{"compound": "trigonal MoTiS2Se2", "space_group": "P3m1", "system": "neutral Se antisite on the Mo site, supercell size: 24 atoms", "method": "LDA", "electronic DOS in a window of about ±0.4 eV centered on the Fermi energy [states/eV per atom]": 0.454}
{"compound": "hexagonal BiTeCl", "space_group": "P63mc", "system": "neutral Cl self-interstitial, biaxially strained by +1.6% in the (0001) plane (ordered-cell indices), supercell of 24 atoms", "method": "HSE06", "calculated highest occupied to lowest unoccupied eigenvalue gap [eV]": 0.000}
{"compound": "4H-SnS2", "system": "isolated sheet, thickness of 4 layers", "method": "LDA", "remark": "doubtful", "ionization energy [eV]": 6.76, "measured": "SnS2 (P-3m1): ionisation energy 6.44 eV (single crystal, 300 K, slight surface contamination, possible band bending, XPS)"}
{"compound": "monoclinic AlSc3InYN6", "space_group": "Cm", "method": "PET-OMat-S (machine-learned potential)", "K0 [GPa]": 164}
{"compound": "trigonal MoHfCN", "space_group": "P3m1", "system": "(11-20) face, 7.5 Å thick layer", "method": "r²SCAN", "electronic DOS in a window of about ±0.2 eV centered on the Fermi energy [states/eV per atom]": 0.513}
{"compound": "rhombohedral RuAlBiTiO6", "space_group": "R3", "method": "r²SCAN", "remark": "doubtful: it includes the strain energy of another functional's geometry", "enthalpy of mixing ΔH_mix from the R3 end members TiBiRu2O6 and TiBiAl2O6 [meV/atom]": -65.14}
{"compound": "orthorhombic CdZnMg5Se7", "space_group": "Imm2", "method": "PBEsol", "enthalpy of formation [eV atom⁻¹]": -1.02}
{"compound": "SnSi", "space_group": "P63mc", "method": "PET-OMAD-S (machine-learned potential)", "enthalpy of formation [eV atom⁻¹]": 0.14}
{"compound": "WC-type TaN", "method": "LDA", "electronic DOS in a window of about ±0.4 eV centered on the Fermi energy [states/eV per atom]": 0.063}
{"compound": "tetragonal MoW2ReO12", "space_group": "P4mm", "method": "PBEsol", "enthalpy of formation [eV atom⁻¹]": -2.00}
{"compound": "monoclinic HgCd2Mg2TeSe4", "space_group": "C2", "system": "(1 0 0) face, 14.5 Å thick layer", "method": "r²SCAN", "average nearest-neighbor distance [Å]": 2.548, "separation of the film's two opposite outermost atomic planes [Å]": 14.32}
{"compound": "monoclinic Sn12Si7Ge", "space_group": "Pm", "method": "PBE", "remark": "doubtful: it includes the strain energy of another functional's geometry", "enthalpy of formation [eV atom⁻¹]": 0.14}
{"compound": "orthorhombic TiHfCSi", "space_group": "Pmc21", "system": "B replacing C, 1 out of 8", "method": "optB88-vdW", "electronic DOS in a window of about ±0.4 eV centered on the Fermi energy [states/eV per atom]": 0.358}
{"compound": "rhombohedral GeSb2Se2Te2", "space_group": "R3m", "system": "isolated sheet, 1L", "method": "TPSS", "remark": "doubtful", "electron affinity (EA) [eV]": 4.69}
{"compound": "monoclinic VLuAs2Cl2", "space_group": "Pm", "method": "PBE+D3(BJ)", "enthalpy of formation [eV atom⁻¹]": -0.86}
{"compound": "L10 PtZn", "space_group": "P4/mmm", "system": "(110) surface, 18.3 Å film", "method": "revPBE", "work function φ [eV]": 4.54}
{"compound": "tetragonal Zn2C", "space_group": "P42/mnm", "system": "(0 0 1) face, 4.9 Å thick layer", "method": "PBEsol+D3(BJ)", "work function φ [eV]": 4.54}
{"compound": "trigonal AlScYN3", "space_group": "P3m1", "system": "(11-20) face, 7.9 Å thick layer", "method": "PBE", "ionization energy [eV]": 3.10}
{"compound": "Hf2Sn2Se3S5", "space_group": "Cm", "method": "PET-OMAD-S+D3(BJ) (machine-learned potential)", "arithmetic mean of the Voigt and Reuss shear moduli [GPa]": 25.69, "Hill Young's modulus EH [GPa]": 64.48, "frequency of the highest optical mode at Γ in the computed cell [cm^-1]": 322.6, "Voigt-Reuss-Hill Poisson ratio ν_VRH": 0.255}
{"compound": "monoclinic Ga4Se3S", "space_group": "Cm", "method": "r2SCAN+D3(BJ)", "a-axis lattice constant [Å]": 16.09, "length of lattice vector b [Å]": 3.714, "lattice constant c [Å]": 6.424, "crystallographic density Dx [g/cc]": 4.781, "average nearest-neighbor distance [Å]": 2.406, "β angle of the conventional unit cell [degrees]": 97.56}
{"compound": "trigonal Mg2SSe", "space_group": "P3m1", "system": "Bi replacing S (site 1 of 2), 1 out of 8", "method": "PBE", "remark": "doubtful: the moment doesn't fit the electron count, so bands are partly filled on this k-mesh", "net magnetic moment of the simulation cell (spin only) [Bohr magnetons]": 0.779, "largest local spin magnetic moment μ_spin [Bohr magnetons]": 0.265}
{"compound": "Zn2MnMgCl8", "system": "isolated sheet", "method": "PBE", "electron affinity (EA) [eV]": 4.25}
{"compound": "tetragonal Rb4SeS", "space_group": "P4/mmm", "method": "optB88-vdW", "mean atomic volume [Å³/atom]": 41.1}
{"compound": "LiYAlSi2", "space_group": "Imm2", "system": "(100) surface, 6.0 Å film", "method": "PBEsol", "electronic DOS in a window of about ±0.2 eV centered on the Fermi energy [states/eV per atom]": 0.543}